Computed values

r2SCAN+rVV10 gives AuBr(001) with a BaSnO3(100) overlayer, lattice match 2 a work of interfacial separation of 0.302 J/m², a shortest interatomic distance across the interface of 3.02 Å and an interface dipole barrier of -0.598 eV. r²SCAN gives the (10-13) surface of ZrTaB4 (space group P6/mmm) a surface energy of 2.66 J/m².